Q: What does r²SCAN give for Ta5WTiC7 (R3m)?
A: The density of states within about 0.4 eV of the Fermi level is 0.317 states/eV per atom.

Task: estimate the r2SCAN+SOC result for SrSn4(110) surface (Cmcm) (18.3 Å thick film).
Answer: work function 3.3 eV

Task: estimate the PET-OMAD-S (machine-learned potential) result for Li4YLu3Pt4Ge4 (P-43m).
Answer: transverse speed of sound in a polycrystal 1.647 km/s and elastic Debye temperature 217.4 K

Task: estimate the GGA-PBEsol result for Se substituting for Bi in rhombohedral Bi2Te3 (R-3m) (1 in 14) (remark: doubtful: it includes the strain energy of another functional's geometry).
Answer: substitution energy 1.6 eV

Task: estimate the HSE06 result for a neutral Y interstitial in Y2Au2In (P4/mbm) (30-atom cell).
Answer: density of states within about 0.4 eV of the Fermi level 0.426 states/eV per atom

Task: estimate the PET-OMat-S (machine-learned potential) result for CoNi5(110) surface (P4/mmm) (6.9 Å thick film).
Answer: surface energy 2.5 J/m²

Q: What does vdW-DF3-opt2 give for a sheet of Hf4ZrSTe9 (Cm) (1 layer) (remark: doubtful: it includes the strain energy of another functional's geometry)?
A: The formation energy is -0.8 eV per atom.

Q: What does r²SCAN give for a neutral Sc vacancy in Sc2Al3N5 (Imm2) (50-atom cell)?
A: The net spin moment of the cell is 3 μB and the largest spin moment on one atom is 0.637 μB.

Task: estimate the PBEsol+DMFT result for the (110) surface of Mn2As (F-43m) (7.7 Å film).
Answer: largest lasting moment of a d shell in the paramagnet 3.160 μB and largest instantaneous moment of a d shell 3.415 μB

Q: What does r2SCAN+rVV10 give for substitutional Sb on the Ni site in nickel(II) chloride (P63mc) (site fraction 1/18)?
A: The net spin moment of the cell is 33 μB and the largest spin moment on one atom is 1.594 μB.

Q: What does LDA give for the (010) surface of Ga2V2O7 (C2/m) (12.8 Å film) (remark: doubtful: it includes the strain energy of another functional's geometry)?
A: The surface energy is 1.2 J/m².

Q: What does r²SCAN give for TaW2Mo (P4mm)?
A: The density of states within about 0.4 eV of the Fermi level is 0.415 states/eV per atom.